Calculated properties

formula & method & theoretical band gap [eV] & experimental value \\
\hline
NiAs-type barium oxide & DFT-HSE06 & 3.8 & BaO (NaCl structure, Fm-3m): band gap = 3.98 eV (2 K, direct, at X) \\